Simulation summary

optB88-vdW//rev-vdW-DF2 run on reaction step from IrCl(CO)3* and Zn(C2H5)* to Zn(C2H5)Cl* and Ir(CO)3* on the Ir(111) facet (remark: this method puts whole depositions too far uphill; a bond is so stretched that an adsorbate may be little more than its pieces) finished: reaction energy for separately adsorbed reactants and products = -0.01 eV
r²SCAN+rVV10 run on originally adsorbate-free β-Si3N4(10-10) following uptake of 13.6 Cl atoms nm⁻², 1.32 nm² cell (remark: a rebuilt layer, which a real surface needn't reach) finished: valence-band maximum (VBM) of the upper half-slab on the absolute vacuum scale = -5.47 eV, LUMO level of the upper half of the slab relative to vacuum = -4.95 eV
CCSD(T)//ωB97X-D3(BJ) run on dissociative electron ionisation of an isolated ScCl2 molecule into ScCl⁺, atomic chlorine and 2 outgoing electrons (remark: not checked against measurements) finished: thermochemical threshold Eth(0 K) = 11.50 eV
DFT (LDA) run on untwisted (0°) bilayer of PtS2 atop HfS2 with the bottom-to-top stacking sequence AbC BcA, sites lettered from the bottom, anions in capitals, strained to a common lattice (remark: not checked against measurements) finished: ΔE_stack vs. AbC AbC = 42.74 meV per unit cell, interlayer separation measured between the facing planes of atoms = 2.915 Å, potential step (top vacuum minus bottom vacuum) = -14.9 mV, interlayer shear mode of rigid layers = 12.1 cm⁻¹, rigid-layer breathing mode frequency = 31.0 cm⁻¹